First-principles data

| Compound | Space group | Case | Theory | Remark | Result |
|---|---|---|---|---|---|
| AlIn5AsP5 | R3, No. 146 | - | DFT (r2SCAN) | - | hole mass (harmonic mean over directions) 0.236 m_e; energy of mixing from In5AlAs6 and In5AlP6 in the R3 structure 2.941 meV/atom |
| Ni2Cu2AgCa | Imm2, No. 44 | - | DFT (r2SCAN) | - | bulk modulus 116 GPa |
| Ru2NbZr | Fm-3m, No. 225 | neutral Zr antisite on the Ru site (ZrRu), 32 atoms per supercell | DFT (r2SCAN) | - | density of states within about 0.4 eV of the Fermi level 0.702 states/eV per atom |
| EuCuOSe | P4/nmm | (100) surface, 3.9 Å film | DFT (r2SCAN) | - | work function 5.07 eV |
| Al5P2As2Sb | R3m, No. 160 | - | DFT-LDA | - | mean electron effective mass 0.33 electron masses |
| Ni5Mo | Cmmm, No. 65 | (100) surface, thickness t = 7.1 Å | hybrid DFT (HSE06) | - | density of states within about 0.2 eV of the Fermi level 0.486 states/eV per atom |
| ZnAg4 | C2/m, No. 12 | (001) surface, thickness t = 9.0 Å | HSEsol | - | work function 4.07 eV |
| Ti3Nb2HfC6 | C2/m, No. 12 | B substituting for C (BC) (site 2 of 2), 1/18 substitution | DFT-LDA | - | density of states within about 0.4 eV of the Fermi level 0.276 states/eV per atom |
| AuPd8Y3 | Cm, No. 8 | - | DFT (r2SCAN) | - | lattice constant a 9.256 Å; lattice constant b 5.342 Å; lattice constant c 9.335 Å |
| PdPt5Te12 | C2/m, No. 12 | neutral vacant Pt site (VPt) (site 2 of 3), 36-atom cell, chemical potentials of the pure elements | r²SCAN-L | doubtful: it includes the strain energy of another functional's geometry | formation energy 2.09 eV |
| PdRuZr2 | P4/mmm, No. 123 | Ag substituting for Ru (AgRu), 1/8 substitution | hybrid DFT (HSE06) | - | density of states within about 0.4 eV of the Fermi level 0.669 states/eV per atom |
| Ga2Sr5 | C2/c, No. 15 | (001) surface, thickness t = 12.1 Å | DFT (PBEsol) | - | work function 2.84 eV |
| LiHg2InS4 | Pmn21 | - | MACE-MPA-0 (machine-learned potential) | - | formation energy -0.54 eV per atom |
| Ti2PBi | P63/mmc, No. 194 | - | PET-MAD-S 1.6 (machine-learned potential) | - | lowest optical phonon at the zone centre (negative if imaginary) 73.78 cm⁻¹ |
| SnRh5YP2 | P4/mmm, No. 123 | Ga substituting for Sn (GaSn), 1/4 substitution | rev-vdW-DF2 | doubtful: it includes the strain energy of another functional's geometry | substitution energy -0.43 eV |
| AlAg7 | P4/mmm, No. 123 | Ge substituting for Al (GeAl), 1/4 substitution | DFT (r2SCAN) | - | density of states within about 0.4 eV of the Fermi level 0.280 states/eV per atom |